Simulation summary

the gas-phase dissociation FeCpH(CO) → FeH(CO) + Cp by B2GP-PLYP-D3(BJ)//ωB97X-D3(BJ) (remark: not checked against measurements; spin-contaminated) => ΔE_diss(0 K) 3.11 eV
SiMe3(OMe) adsorbed on amorphous SiO2 with 4.1 Si-CH3 per nm², coverage 0.69 × 10¹⁴ cm⁻², molecular state by r2SCAN+rVV10 (remark: one small patch, and a learned potential made the glass) => distortion energy of the surface on adsorption 0.13 eV, deformation energy of the adsorbate 0.03 eV, adsorbate-slab interaction energy, excluding deformation energies -0.72 eV, nonlocal correlation contribution to the adsorption energy (dispersion) -0.52 eV
Ru(0001) with adsorbed CH₃CH₂CH₃ by rev-vdW-DF2 => ΔZPE of adsorption -0.03 eV, net Bader charge of the adsorbate -0.01 e, adsorption-induced work function shift Δφ for a surface area of 1.02 nm² per adsorbate -0.51 eV, maximum harmonic vibrational wavenumber of the adsorbate 2997 cm^-1
tetragonal (P42/nmc) HfO2 with Fe on 6.25% of the cation sites and compensating vacancies on 1.56% of the O sites, stress-free, one quasi-random Hf30Fe2O63 cell by DFT-r2SCAN (remark: not checked against measurements; the tetragonal cell is distorted, and is tetragonal only on average) => one third of the trace of the optical dielectric tensor 4.76
gas-phase reaction AlMe3(NH3) → AlMe3 + NH3 by a collision-limit estimate on r2SCAN-D4//PBE0-D3(BJ) (remark: not checked against measurements) => log₁₀ of the upper-bound high-pressure-limit rate coefficient in s⁻¹ at 200 °C 6.6, log₁₀ of the upper-bound high-pressure-limit rate coefficient in s⁻¹ at 300 °C 8.4, log₁₀ of the upper-bound high-pressure-limit rate coefficient in s⁻¹ at 400 °C 9.6
single gas-phase pair of neutral Ni and Lu atoms, head-on impact, CM-frame energies, lowest electronic state obtained by scalar-relativistic CCSD(T) (remark: not checked against measurements; less sure, as one determinant describes the pair poorly) => distance of closest approach at 30 eV 1.272 Å, distance of closest approach at 100 eV 1.046 Å
amorphous HfO2 with 6.7 OH per nm², reaction O-H* + Hf(NMe2)4 → O-Hf(NMe2)3* + HNMe2 (Hf(NMe2)4 = tetrakis(dimethylamido)hafnium) at a full inhibitor layer of aniline (bound by aniline + OH* → C6H6N* + H2O; 4.2 per nm²), less one molecule per cell,, 1.19 nm² cell, gas at 10 Pa by transition-state theory on r2SCAN+rVV10 (remark: not checked against measurements; a surface atom is drawn up, over an unknown barrier; an unconfirmed saddle; one patch of a glass that a learned potential made; with estimated vibrations) => Arrhenius activation energy E_a with the adsorbed state as initial state, T = 250 °C 1.18 eV, log10 of the prefactor of the reaction from the adsorbed state in s⁻¹ at 250 °C 9.2, common logarithm of the forward reaction rate coefficient (per second, from the adsorbed state) at 250 °C -2.2, log10 of the backward rate constant (s⁻¹) at 250 °C 6.4, log10 of the reactive uptake coefficient at 250 °C -13.4
Al₀.₇₅Sc₀.₂₅N (wurtzite), Lu content 8.33% of cation sites, cell and ions relaxed to zero stress, single Al₃₂Sc₁₂Lu₄N₄₈ SQS cell by r2SCAN+rVV10 => mean net Bader charge of Al 2.49 e, mean net Bader charge of Lu 1.92 e, mean net Bader charge of Sc 1.88 e, mean net Bader charge of N -2.29 e